DFT results

formula & space group & case & method & computed lowest direct bandgap [eV] & lab value \\
\hline
hexagonal InGaO$_{3}$ & P6$_{3}$/mmc, hexagonal & - & r²SCAN & 2.405 & InGaO3 (β-Ga2O3 type, C2/m): band gap = 3.3 eV (approximate) \\
calcite-type GaBO$_{3}$ & R$\bar{3}$c, rhombohedral & +1.5% biaxial strain parallel to (0001) & PBE0@PBE & 6.033 & - \\
Cs$_{2}$ZnBr$_{4}$ & Pnma, orthorhombic & +1% uniaxial deformation along [010] & GGA-PBEsol & 3.987 & - \\
Cd4SSeTe2 & Pm & under 0.5 GPa & r2SCAN+D3(BJ) & 0.534 & - \\